Calculated properties

adsorbed CH$_{3}$NCH$_{2}$ on the Al-terminated ZrAl$_{3}$(110) slab in the D0₂₃ structure was studied in detailed balance with unit sticking on RPBE//rev-vdW-DF2 (remark: the same calculation in rev-vdW-DF2 missed its lab check on binding energies), where its log10 of the rate constant for desorption in s⁻¹ at 200 °C equals 11.6, its log10 of the rate constant for desorption in s⁻¹ at 300 °C equals 12.7 and its log10 of the rate constant for desorption in s⁻¹ at 400 °C equals 13.4.
Within detailed balance with unit sticking on r²SCAN+rVV10//rev-vdW-DF2, Rh(CH$_{2}$CHCH$_{2}$)$_{3}$_ads on rhodium (111) (remark: the same calculation in rev-vdW-DF2 missed its lab check on binding energies; the slab's lower magnetic state isn't used) is found to have a log10 of the rate constant for desorption in s⁻¹ at 200 °C of -7.0, a log10 of the rate constant for desorption in s⁻¹ at 300 °C of -2.7 and a log10 of the rate constant for desorption in s⁻¹ at 400 °C of 0.2.
the cyclic adsorbate cyclo[C(CO)CHCHCHCH] on an Ir(100) slab was studied in detailed balance with unit sticking on rev-vdW-DF2 (remark: this method missed its lab check on binding energies), where its log10 of the rate constant for desorption in s⁻¹ at 200 °C equals -24.2, its log10 of the rate constant for desorption in s⁻¹ at 300 °C equals -16.7 and its log10 of the rate constant for desorption in s⁻¹ at 400 °C equals -11.5.
Within detailed balance with unit sticking on r²SCAN+rVV10//rev-vdW-DF2, CH$_{3}$CH(CH$_{3}$)CH(CH$_{3}$)CH$_{3}$ on the mixed aluminum/ruthenium-terminated RuAl (110) surface (remark: the same calculation in rev-vdW-DF2 missed its lab check on binding energies; the slab's lower magnetic state isn't used) is found to have a log10 of the rate constant for desorption in s⁻¹ at 200 °C of 7.3, a log10 of the rate constant for desorption in s⁻¹ at 300 °C of 8.9 and a log10 of the rate constant for desorption in s⁻¹ at 400 °C of 9.9.